DFT results

[HSE06] Sr2GeS3 [C2/c]: theoretical bandgap energy = 3.11 eV
[optB88-vdW] ferberite (FeWO₄), (001) in-plane biaxial strain of +2.25%: theoretical bandgap energy = 0.00 eV
[r2SCANh] C₆H₆In₂F₂Se₄ [P1̄, #2], P = 1 GPa: theoretical bandgap energy = 3.69 eV
[HSE06] Zn₃Al₂S₅Se [R3, #146], (0001) in-plane biaxial strain of +3%: theoretical bandgap energy = 3.13 eV
[HSE06] Ba₅ZnCd₅ [Amm2, #38], (001) in-plane biaxial strain of +2%: theoretical bandgap energy = 0.00 eV
[GW (G0W0@HSE06)] MgRh₂S₄ [Fd3̄m, #227], lattice parameters set to MnRh₂S₄ values: theoretical bandgap energy = 2.04 eV
[HSE12s] PbS₂ [P6₃mc, #186]: theoretical bandgap energy = 0.70 eV
[HSE06] Pb₂Sc₂O₅ [P4/mmm, #123], lattice parameters set to Ba₂Sc₂O₅ values: theoretical bandgap energy = 1.83 eV
[HSE06] Lu₂IrCo [P4/mmm, #123]: theoretical bandgap energy = 0.00 eV
[HSEsol] LaScO2Se [Cmcm], +3.6% uniaxial strain along [100]: theoretical bandgap energy = 2.90 eV
[HSE06] BaSrPdAg₃Ga₄ [I2₁2₁2₁, #24]: theoretical bandgap energy = 0.00 eV
[PBEsol] BeCdHgSe₃ [Cm, #8]: theoretical bandgap energy = 0.52 eV
[HSE06] MnRhCoSi [F4̄3m, #216], (001) in-plane biaxial strain of -1%: theoretical bandgap energy = 0.00 eV
[HSE06] MgHg₄S₂Se₃ [R3m, #160], (0001) in-plane biaxial strain of -2.25%: theoretical bandgap energy = 0.32 eV
[PBE0] BClBrI [P2₁/m, #11], (010) in-plane biaxial strain of +1%: theoretical bandgap energy = 5.25 eV
[B3LYP] InSbF₆ [C2/m, #12], +1.5% [100] uniaxial strain: theoretical bandgap energy = 4.54 eV
[HSE06] FeCoPd₄Ni₁₀ [C2/m, #12]: theoretical bandgap energy = 0.00 eV
[PBEsol] Ti₂NbN₃ [Immm, #71], (010) plane strained biaxially by -3%, remaining dimensions unchanged: theoretical bandgap energy = 0.00 eV
[HSE06] Sr3Hf2S7 [I4/mmm], on the lattice of Ba3Hf2S7: theoretical bandgap energy = 1.45 eV
[AM05] ZrNiGe₄ [P4/mmm, #123], (001) in-plane biaxial strain of -2%: theoretical bandgap energy = 0.00 eV
[GAM] Cu₄AgGa [Cmmm, #65], lattice parameters set to Au₄AgGa values: theoretical bandgap energy = 0.00 eV
[HSE06] Pb₃O₂Br₂ [C2/m, #12]: theoretical bandgap energy = 2.22 eV
[r2SCAN] Rh₂Pt₅ [C2/m, #12]: theoretical bandgap energy = 0.00 eV
[LDA] Ni2AuZn [P4/mmm]: theoretical bandgap energy = 0.00 eV